Calculated properties

NbOI2-structured NbOI2 in the monolayer limit, at -2% strain along the halogen-bridged axis with the other axis held, uniform polarization reversal at fixed lattice by PBEsol (remark: not checked against measurements) -> polarisation switching barrier 0.43 meV per 8-atom cell